First-principles data

| crystal | space group | system | method | remark | result |
|---|---|---|---|---|---|
| barium zinc oxide BaZnO2 | P3_121 | interstitial Ba (Ba_i), in the growth that favours it most | r2SCAN with HSE06 band edges | further charges may be stable | formation energy with Fermi level at valence band top (charge +2) -1.96 eV; formation energy with Fermi level at valence band top (charge +1) 1.87 eV; formation energy with Fermi level at valence band top (charge 0) 5.78 eV |
| SrMg5Bi4 | P-3m1 | holes | HSE06 + SOC | - | highest power factor over relaxation time (900 K) 14 ×10¹⁰ W/(m K² s) |
| intermetallic ZrIr2Zn | P4/mmm | iridium-193 Mössbauer spectra | r²SCAN | - | quadrupole splitting (Ir) -3.25 mm/s; field gradient Vzz (Ir) -21.1 ×10²¹ V/m²; field gradient's asymmetry (Ir) 0.00 |
| R-3m GeSb2Te4(0001) on P63/mmc MoS2(0001) | - | - | r2SCAN+rVV10 with HSE06 band edges | this method missed its lab check | conduction offset (film less substrate) -0.28 eV |
| zirconium iron phosphide ZrFe4P2 | P4_2/mnm | - | r2SCAN + SOC | - | orbital moments (spins along c, Zr) -0.020 μB; orbital moments (spins along c, Fe) 0.064 μB; orbital moments (spins along a, Zr) -0.012 μB; orbital moments (spins along a, Fe) 0.056 μB |
| potassium cobalt manganese chloride KCo2MnCl8 | R-3 | - | HSE | - | calculated band gap 0.31 eV |
| intermetallic La8IrGa2 | C2/m | iridium-193 Mössbauer spectra | r²SCAN | - | quadrupole splitting (Ir) -1.54 mm/s; field gradient Vzz (Ir) -9.98 ×10²¹ V/m²; field gradient's asymmetry (Ir) 0.03 |
| CuGaBrCl3 | P1 | - | r2SCAN+rVV10 | - | rms displacement along one axis at 298 K (Cu) 0.183 Å; rms displacement along one axis at 298 K (Ga) 0.135 Å; rms displacement along one axis at 298 K (Br) 0.155 Å; rms displacement along one axis at 298 K (Cl) 0.158 Å |
| intermetallic MnFeGa12 | Pm | - | r²SCAN | - | field gradient Vzz (Mn) 3.16 ×10²¹ V/m²; field gradient's asymmetry (Mn) 0.18; quadrupole coupling size (Mn) 25.2 MHz; highest NQR line (Mn) 7.51 MHz; field gradient Vzz (Fe) 3.45 ×10²¹ V/m²; field gradient's asymmetry (Fe) 0.69 |
| barium lanthanum tantalum oxide Ba2LaTaO6 | C2/m | substitutional W impurity at the Ta site (W_Ta), in the growth that favours it most | r2SCAN with HSE06 band edges | further charges may be stable | formation energy with Fermi level at valence band top (charge +1) -3.39 eV; formation energy with Fermi level at valence band top (charge 0) 0.65 eV; formation energy with Fermi level at valence band top (charge -1) 5.11 eV; formation energy with Fermi level at valence band top (charge -2) 9.84 eV; formation energy with Fermi level at valence band top (charge -3) 15.93 eV |
| PdAuIn2 | P-3m1 | - | r²SCAN | - | field gradient Vzz (Au) -33.1 ×10²¹ V/m²; field gradient's asymmetry (Au) 0.00 |
| Ti3FeAl3Ge2 | P-62m | - | r2SCAN + SOC | - | orbital moments (spins along c, Fe) 0.025 μB; orbital moments (spins along a, Fe) 0.033 μB |
| barium lanthanum scandium oxide BaLa2Sc2O7 | P4_2/mnm | La-on-Ba antisite defect (La_Ba), in the growth that favours it most | r2SCAN with HSE06 band edges | further charges may be stable | formation energy with Fermi level in mid gap -0.97 eV |
| Zr6MoAu | I4/mmm | - | r²SCAN | - | quadrupole coupling size (Au) 11.5 MHz; highest NQR line (Au) 5.73 MHz |
| ML tin selenide contacted by antimony(01-12) | - | - | r2SCAN+rVV10 | - | spacing 3.209 Å |
| vanadium cobalt germanide VCo4Ge2 | R-3m | - | r2SCAN + SOC | - | magnetic anisotropy constant 0.026 MJ/m³; magnetic anisotropy energy 0.0036 meV per magnetic atom |
| intermetallic YMnIr | Imma | - | r²SCAN | - | field gradient's asymmetry (Y) 0.26 |
| intermetallic La2NiIr | Amm2 | - | r²SCAN | - | field gradient Vzz (Ir) 15.8 ×10²¹ V/m²; field gradient's asymmetry (Ir) 0.20 |
| beta-Ba(OH)2 | - | hole carriers | r2SCAN + SOC | The holes are so heavy that they may hop rather than move in bands, which the calculation assumes | highest power factor over relaxation time (300 K) 4.4 ×10¹⁰ W/(m K² s); highest power factor over relaxation time (600 K) 6.0 ×10¹⁰ W/(m K² s); highest power factor over relaxation time (900 K) 6.5 ×10¹⁰ W/(m K² s) |
| chromium phosphide CrP4 | C2/c | - | r2SCAN + SOC | - | magnetic anisotropy constant 0.0004 MJ/m³; magnetic anisotropy energy 0.0002 meV per magnetic atom |
| Re2SbO6 | C2/c | hole carriers | HSE06 + SOC | - | Seebeck coefficient at 300 K (doping 1e+18 per cm³) -5 μV/K; Seebeck coefficient at 300 K (doping 1e+19 per cm³) -5 μV/K; Seebeck coefficient at 300 K (doping 1e+20 per cm³) -5 μV/K; Seebeck coefficient at 300 K (doping 1e+21 per cm³) -3 μV/K |
| Sc3Au2Sn3 | P-62m | 197Au Mössbauer spectrum | r²SCAN | - | quadrupole splitting (Au) 0.85 mm/s; field gradient Vzz (Au) 8.02 ×10²¹ V/m²; field gradient's asymmetry (Au) 0.00 |
| Sc2Ir2O7 | Fd-3m | - | r²SCAN | - | states at Fermi level with spin-orbit coupling 0.29 per eV per atom |
| MnIr7 | Fm-3m | - | r2SCAN + SOC | - | magnetic anisotropy constant -0.74 MJ/m³; magnetic anisotropy energy -0.52 meV per magnetic atom |
| Sm2CoScO6 | P21/c | O vacancy, site 4e at 0.33 0.03 0.24 | r2SCAN with HSE06 band edges | further charges may be stable; 4f levels left out | transition level above valence band (+2/+1) 1.99 eV; transition level below conduction band (+2/+1) 2.31 eV |
| intermetallic Sr3In5 | Cmcm | - | HSE06 + SOC | - | undoped Seebeck coefficient with scattering by density of states (300 K) 0 μV/K; undoped Seebeck coefficient with scattering by density of states (600 K) 4 μV/K; undoped Seebeck coefficient with scattering by density of states (900 K) 9 μV/K |
| UHg2 | P6/mmm | - | r²SCAN | - | field gradient Vzz (Hg) 19.8 ×10²¹ V/m²; field gradient's asymmetry (Hg) 0.07; quadrupole coupling size (Hg) 185 MHz; highest NQR line (Hg) 92.7 MHz |
| Na2ZrGeSe4 | P2/m | - | r2SCAN shifted to the HSE06 gap | - | direct absorption at 589 nm 23 per μm |
| reidite (ZrSiO4) | I41/a | Zr vacancy | r2SCAN with HSE06 band edges | - | transition level above valence band (+1/0) 1.49 eV; transition level below conduction band (+1/0) 4.49 eV; transition level above valence band (0/-3) 1.72 eV; transition level below conduction band (0/-3) 4.25 eV; transition level above valence band (-3/-4) 2.30 eV; transition level below conduction band (-3/-4) 3.68 eV |
| chalcopyrite BeSiN2 | - | substitutional P impurity at the Si site (P_Si), in the growth that favours it most | r2SCAN with HSE06 band edges | - | formation energy with Fermi level in mid gap -0.48 eV |
| La2YGe2 | C2/m | - | r²SCAN | - | field gradient Vzz (Y) -4.81 ×10²¹ V/m²; field gradient's asymmetry (Y) 0.25 |
| intermetallic TiNi4Pt3 | I4/mmm | - | r²SCAN | - | Curie Weiss temperature -23 K |